Simulation summary

Calculations on an ordered substitutional alloy with Cd occupying 1/8 of the Al sites in AlN (aluminium nitride) (P6_3mc) (wurtzite-type, uncharged Al7CdN8 cell in space group P3m1, [0001] tensile loading with all other stresses relaxed to zero) with r2SCAN yield a volumetric strain at a tensile strain of 1% of 0.5 %, a volumetric strain at a tensile strain of 2.5% of 1.2 %, a volumetric strain at a tensile strain of 5% of 2.7 %, a volumetric strain at a tensile strain of 7.5% of 4.4 %, a volumetric strain at a tensile strain of 10% of 6.3 % and a volumetric strain at a tensile strain of 12.5% of 8.3 %.